Simulation summary

r2SCAN+rVV10 predicts that orthorhombic BrMnO [Pmmn] has an average volume per atom of 18 Å3/atom.
r2SCAN+D3(BJ) gives trigonal Pt₂S₂Se₄V [P3̄m1] (spins alternating (0001) planes) an average volume per atom of 20 Å3/atom.
GGA-PBEsol predicts that NiPdTi2 [Pm] has an average volume per atom of 14 Å3/atom.
MACE-MPA-0+D3(BJ) (machine-learned potential) predicts that cubic CdHg₃S₄ [P4̄3m] (-3% biaxial strain in the (110) plane) has an average volume per atom of 25 Å3/atom.